formula; space group; functional; remark; result
monoclinic NaSn2VO6; P21/c; r²SCAN+U; -; computed smallest direct gap 1.09 eV
rhombohedral PtBrCl; R-3m; HSE06; -; computed smallest direct gap 2.76 eV
orthorhombic Al4SnO7; Pmn21; HSE06; -; "computed smallest direct gap 5.06 eV; computed band gap with SOC 4.66 eV; theoretical density 3.41 g/cm^3; ΔE vs. competing phases 94 meV atom⁻¹"
rhombohedral Ti8O13; R-3; r²SCANh; -; "computed smallest direct gap 0.79 eV; theoretical density 4.11 g/cm^3; ΔE vs. competing phases 61 meV atom⁻¹"
monoclinic Gd4O4(BO3)Cl; P21/c; HSE06; -; "computed smallest direct gap 6.20 eV; computed band gap with SOC 6.10 eV"
monoclinic Gd2MgPtO6; P21/c; HSE06; -; computed smallest direct gap 3.91 eV
tetragonal Ga2GeSe; I-42d; HSE06; -; "computed smallest direct gap 1.27 eV; computed band gap with SOC 1.16 eV"
rhombohedral ZrSnO3; R-3; HSE06; -; "computed smallest direct gap 4.06 eV; computed band gap with SOC 3.15 eV"
tetragonal GaBF4; I-42m; HSE06; -; computed smallest direct gap 6.16 eV
Ag4CdGe2S7; Cc; HSE06; -; "computed smallest direct gap 1.95 eV; computed band gap with SOC 1.88 eV"
orthorhombic Ca2InPN4; Pmn21; HSE06; -; "computed smallest direct gap 2.17 eV; computed band gap with SOC 2.18 eV; theoretical density 4.11 g/cm^3; ΔE vs. competing phases 165 meV atom⁻¹"
rhombohedral TlHoTe2; R-3m; HSE06; 4f levels left out; "computed smallest direct gap 1.97 eV; computed band gap with SOC 0.83 eV"